According to r2SCAN+U, LiVO2F2 [P21/m] has a Li capacity of the first oxidation step of 105 mAh/g and a specific capacity for the first step of reduction by lithium of 63 mAh/g.